DFT results

| Formula | Method | Remark | Result |
|---|---|---|---|
| β-Al$_x$In$_{1-x}$GaO$_3$ (x = 0.75)/β-Al$_{1.5}$In$_{0.25}$Ga$_{0.25}$O$_3$ (substrate: β-AlGaO$_3$($\bar{2}$01)) | a dielectric-dependent hybrid + SOC | this method failed a lab check: barrier for holes | valence band lineup (β-Al$_{0.75}$In$_{0.25}$GaO$_3$ measured from β-Al$_{1.5}$In$_{0.25}$Ga$_{0.25}$O$_3$) 0.219 eV |
| KNbO$_3$/KTa$_x$Nb$_{1-x}$O$_3$ (x = 0.25) (substrate: KTa$_{0.25}$Nb$_{0.75}$O$_3$(001)) | a dielectric-dependent hybrid + SOC | - | valence band lineup (KNbO$_3$ measured from KTa$_{0.25}$Nb$_{0.75}$O$_3$) 0.0455 eV; calculated E$_g$(KNbO$_3$) 2.89 eV; calculated E$_g$(KTa$_{0.25}$Nb$_{0.75}$O$_3$) 3.02 eV |
| Ge/GaAs$_{1-x}$Sb$_x$ (x = 0.5) (substrate: In$_{0.1875}$Al$_{0.25}$Ga$_{0.5625}$As(110)) | HSE06 + SOC | - | valence band lineup (Ge measured from GaAs$_{0.5}$Sb$_{0.5}$) 0.0795 eV; calculated E$_g$(Ge) 0.433 eV; calculated E$_g$(GaAs$_{0.5}$Sb$_{0.5}$) 0.841 eV |
| In0.3125Ga0.6875N/In0.375Al0.1875Ga0.4375N on In0.0625Ga0.9375N(10−10) | HSE06 + SOC | this method failed a lab check: barrier for holes | valence band lineup (In$_{0.3125}$Ga$_{0.6875}$N measured from In$_{0.375}$Al$_{0.1875}$Ga$_{0.4375}$N) 0.201 eV |
| β-Al$_{0.25}$In$_{0.5}$Ga$_{1.25}$O$_3$/β-Al$_{0.5}$In$_{0.25}$Ga$_{1.25}$O$_3$ (substrate: β-Ga$_2$O$_3$(010)) | a dielectric-dependent hybrid + SOC | this method failed a lab check: barrier for holes | valence band lineup (β-Al$_{0.25}$In$_{0.5}$Ga$_{1.25}$O$_3$ measured from β-Al$_{0.5}$In$_{0.25}$Ga$_{1.25}$O$_3$) 0.0551 eV |
| β-Al$_{0.25}$In$_{0.25}$Ga$_{1.5}$O$_3$/β-AlIn$_x$Ga$_{1-x}$O$_3$ (x = 0.25) (substrate: β-Ga$_2$O$_3$(001)) | a dielectric-dependent hybrid + SOC | this method failed a lab check: barrier for holes | valence band lineup (β-Al$_{0.25}$In$_{0.25}$Ga$_{1.5}$O$_3$ measured from β-AlIn$_{0.25}$Ga$_{0.75}$O$_3$) 0.134 eV |
| PbTiO$_3$/CaSnO$_3$ (substrate: LSAT(001)) | a dielectric-dependent hybrid + SOC | - | valence band lineup (PbTiO$_3$ measured from CaSnO$_3$) 2.02 eV; calculated E$_g$(PbTiO$_3$) 2.30 eV; calculated E$_g$(CaSnO$_3$) 5.33 eV |
| Ge/Zn$_x$Mg$_{1-x}$S (x = 0.125) (substrate: GaAs(110)) | HSE06 + SOC | - | valence band lineup (Ge measured from Zn$_{0.125}$Mg$_{0.875}$S) 3.08 eV; calculated E$_g$(Ge) 0.711 eV; calculated E$_g$(Zn$_{0.125}$Mg$_{0.875}$S) 4.22 eV |
| In0.625Al0.375P/ZnSe0.875Te0.125 on GaAs(110) | HSE06 + SOC | - | valence band lineup (In$_{0.625}$Al$_{0.375}$P measured from ZnSe$_{0.875}$Te$_{0.125}$) 0.105 eV; calculated E$_g$(In$_{0.625}$Al$_{0.375}$P) 2.08 eV; calculated E$_g$(ZnSe$_{0.875}$Te$_{0.125}$) 2.08 eV |
| LaGaO3/KNbO3 on SrTiO3(001) | a dielectric-dependent hybrid + SOC | - | valence band lineup (LaGaO$_3$ measured from KNbO$_3$) -0.0607 eV; calculated E$_g$(LaGaO$_3$) 5.78 eV; calculated E$_g$(KNbO$_3$) 2.98 eV |
| In$_x$Ga$_{1-x}$N (x = 0.25)/Al$_x$Ga$_{1-x}$N (x = 0.5625) (substrate: GaN(0001)) | HSE06 + SOC | this method failed a lab check: barrier for holes | valence band lineup (In$_{0.25}$Ga$_{0.75}$N measured from Al$_{0.5625}$Ga$_{0.4375}$N) 0.600 eV |
| Ge/Al0.875Ga0.125As0.8125Sb0.1875 on GaAs(110) | HSE06 + SOC | - | valence band lineup (Ge measured from Al$_{0.875}$Ga$_{0.125}$As$_{0.8125}$Sb$_{0.1875}$) 0.799 eV; calculated E$_g$(Ge) 0.711 eV; calculated E$_g$(Al$_{0.875}$Ga$_{0.125}$As$_{0.8125}$Sb$_{0.1875}$) 1.46 eV |
| Zn$_x$Mg$_{1-x}$Se (x = 0.75)/In$_x$Al$_{1-x}$P (x = 0.3125) (substrate: GaAs$_{0.6875}$P$_{0.3125}$(110)) | HSE06 + SOC | - | valence band lineup (Zn$_{0.75}$Mg$_{0.25}$Se measured from In$_{0.3125}$Al$_{0.6875}$P) -0.293 eV; calculated E$_g$(Zn$_{0.75}$Mg$_{0.25}$Se) 2.54 eV; calculated E$_g$(In$_{0.3125}$Al$_{0.6875}$P) 2.18 eV |
| In0.3125Ga0.6875As0.3125Sb0.6875/In0.25Al0.75As on InP(001) | HSE06 + SOC | - | valence band lineup (In$_{0.3125}$Ga$_{0.6875}$As$_{0.3125}$Sb$_{0.6875}$ measured from In$_{0.25}$Al$_{0.75}$As) 1.05 eV; calculated E$_g$(In$_{0.25}$Al$_{0.75}$As) 1.75 eV |
| PbTiO3/K0.5Na0.5SbO3 on KTaO3(001) | a dielectric-dependent hybrid + SOC | - | valence band lineup (PbTiO$_3$ measured from K$_{0.5}$Na$_{0.5}$SbO$_3$) 1.62 eV; calculated E$_g$(PbTiO$_3$) 2.37 eV; calculated E$_g$(K$_{0.5}$Na$_{0.5}$SbO$_3$) 1.95 eV |
| Zn$_x$Mg$_{1-x}$Se (x = 0.9375)/In$_x$Al$_{1-x}$P (x = 0.125) (substrate: GaAs$_{0.4375}$P$_{0.5625}$(110)) | HSE06 + SOC | - | valence band lineup (Zn$_{0.9375}$Mg$_{0.0625}$Se measured from In$_{0.125}$Al$_{0.875}$P) 0.00370 eV; calculated E$_g$(Zn$_{0.9375}$Mg$_{0.0625}$Se) 2.37 eV; calculated E$_g$(In$_{0.125}$Al$_{0.875}$P) 2.21 eV |
| SrTiO$_3$/SrZr$_x$Sn$_{1-x}$O$_3$ (x = 0.5) (substrate: GdScO$_3$(001)) | a dielectric-dependent hybrid + SOC | - | valence band lineup (SrTiO$_3$ measured from SrZr$_{0.5}$Sn$_{0.5}$O$_3$) 1.02 eV; calculated E$_g$(SrTiO$_3$) 3.40 eV; calculated E$_g$(SrZr$_{0.5}$Sn$_{0.5}$O$_3$) 6.88 eV |
| Na$_x$Ag$_{1-x}$TaO$_3$ (x = 0.5)/PbTiO$_3$ (substrate: KTaO$_3$(001)) | a dielectric-dependent hybrid + SOC | - | valence band lineup (Na$_{0.5}$Ag$_{0.5}$TaO$_3$ measured from PbTiO$_3$) -0.747 eV; calculated E$_g$(Na$_{0.5}$Ag$_{0.5}$TaO$_3$) 3.53 eV; calculated E$_g$(PbTiO$_3$) 2.37 eV |
| β-Ga$_2$O$_3$/β-AlGaO$_3$ (substrate: β-Al$_{0.5}$Ga$_{1.5}$O$_3$(001)) | a dielectric-dependent hybrid + SOC | this method failed a lab check: barrier for holes | valence band lineup (β-Ga$_2$O$_3$ measured from β-AlGaO$_3$) 0.0957 eV |
| Zn$_x$Mg$_{1-x}$Se (x = 0.75)/AlP (substrate: AlAs$_{0.5625}$P$_{0.4375}$(110)) | HSE06 + SOC | - | valence band lineup (Zn$_{0.75}$Mg$_{0.25}$Se measured from AlP) -0.186 eV; calculated E$_g$(Zn$_{0.75}$Mg$_{0.25}$Se) 2.54 eV; calculated E$_g$(AlP) 2.13 eV |
| Al$_x$Ga$_{1-x}$N (x = 0.4375)/AlN (substrate: AlN(10$\bar{1}$0)) | HSE06 + SOC | this method failed a lab check: barrier for holes | valence band lineup (Al$_{0.4375}$Ga$_{0.5625}$N measured from AlN) 0.528 eV |
| In$_x$Ga$_{1-x}$As (x = 0.8125)/In$_{0.1875}$Al$_{0.8125}$As$_{0.5}$Sb$_{0.5}$ (substrate: In$_{0.75}$Al$_{0.25}$As(001)) | HSE06 + SOC | - | valence band lineup (In$_{0.8125}$Ga$_{0.1875}$As measured from In$_{0.1875}$Al$_{0.8125}$As$_{0.5}$Sb$_{0.5}$) 0.0119 eV; calculated E$_g$(In$_{0.8125}$Ga$_{0.1875}$As) 0.406 eV |
| InAs$_{1-x}$P$_x$ (x = 0.625)/CdS$_{1-x}$Se$_x$ (x = 0.3125) (substrate: CdS$_{0.6875}$Se$_{0.3125}$(110)) | HSE06 + SOC | - | valence band lineup (InAs$_{0.375}$P$_{0.625}$ measured from CdS$_{0.6875}$Se$_{0.3125}$) 0.883 eV; calculated E$_g$(InAs$_{0.375}$P$_{0.625}$) 0.951 eV; calculated E$_g$(CdS$_{0.6875}$Se$_{0.3125}$) 1.80 eV |
| NaTaO3/CaTiO3 on CaTiO3(001) | a dielectric-dependent hybrid + SOC | - | valence band lineup (NaTaO$_3$ measured from CaTiO$_3$) -0.446 eV; calculated E$_g$(NaTaO$_3$) 4.49 eV; calculated E$_g$(CaTiO$_3$) 3.92 eV |
| SrZr0.25Ti0.75O3/CaSnO3 on NdGaO3(001) | a dielectric-dependent hybrid + SOC | - | valence band lineup (SrZr$_{0.25}$Ti$_{0.75}$O$_3$ measured from CaSnO$_3$) 0.823 eV; calculated E$_g$(SrZr$_{0.25}$Ti$_{0.75}$O$_3$) 3.82 eV; calculated E$_g$(CaSnO$_3$) 5.32 eV |
| In$_{0.1875}$Al$_{0.0625}$Ga$_{0.75}$N/AlN (substrate: Al$_{0.3125}$Ga$_{0.6875}$N(10$\bar{1}$0)) | HSE06 + SOC | this method failed a lab check: barrier for holes | valence band lineup (In$_{0.1875}$Al$_{0.0625}$Ga$_{0.75}$N measured from AlN) 0.964 eV |
| Zn$_x$Mg$_{1-x}$Se (x = 0.9375)/AlP (substrate: GaAs$_{0.4125}$P$_{0.5875}$(110)) | HSE06 + SOC | - | valence band lineup (Zn$_{0.9375}$Mg$_{0.0625}$Se measured from AlP) 0.0462 eV; calculated E$_g$(Zn$_{0.9375}$Mg$_{0.0625}$Se) 2.37 eV; calculated E$_g$(AlP) 2.19 eV |
| GaN/In$_x$Ga$_{1-x}$N (x = 0.125) (substrate: GaN(10$\bar{1}$0)) | HSE06 + SOC | this method failed a lab check: barrier for holes | valence band lineup (GaN measured from In$_{0.125}$Ga$_{0.875}$N) -0.146 eV |
| Al$_x$Ga$_{1-x}$N (x = 0.8125)/GaN (substrate: GaN(0001)) | HSE06 + SOC | this method failed a lab check: barrier for holes | valence band lineup (Al$_{0.8125}$Ga$_{0.1875}$N measured from GaN) -0.427 eV |
| NaSbO$_3$/PbTi$_x$Ge$_{1-x}$O$_3$ (x = 0.75) (substrate: CaTi$_{0.75}$Ge$_{0.25}$O$_3$(001)) | a dielectric-dependent hybrid + SOC | - | valence band lineup (NaSbO$_3$ measured from PbTi$_{0.75}$Ge$_{0.25}$O$_3$) -2.43 eV; calculated E$_g$(NaSbO$_3$) 4.06 eV; calculated E$_g$(PbTi$_{0.75}$Ge$_{0.25}$O$_3$) 2.33 eV |
| Sr0.5Pb0.5Hf0.5Sn0.5O3/SrHf0.5Ti0.5O3 on Sr0.5Pb0.5Hf0.5Sn0.5O3(001) | a dielectric-dependent hybrid + SOC | - | valence band lineup (Sr$_{0.5}$Pb$_{0.5}$Hf$_{0.5}$Sn$_{0.5}$O$_3$ measured from SrHf$_{0.5}$Ti$_{0.5}$O$_3$) 0.661 eV; calculated E$_g$(Sr$_{0.5}$Pb$_{0.5}$Hf$_{0.5}$Sn$_{0.5}$O$_3$) 4.53 eV; calculated E$_g$(SrHf$_{0.5}$Ti$_{0.5}$O$_3$) 4.54 eV |
| In$_{0.625}$Ga$_{0.375}$As$_{0.6875}$P$_{0.3125}$/In$_{0.3125}$Al$_{0.6875}$As$_{0.875}$P$_{0.125}$ (substrate: InP(001)) | HSE06 + SOC | - | valence band lineup (In$_{0.625}$Ga$_{0.375}$As$_{0.6875}$P$_{0.3125}$ measured from In$_{0.3125}$Al$_{0.6875}$As$_{0.875}$P$_{0.125}$) 0.210 eV; calculated E$_g$(In$_{0.625}$Ga$_{0.375}$As$_{0.6875}$P$_{0.3125}$) 0.810 eV |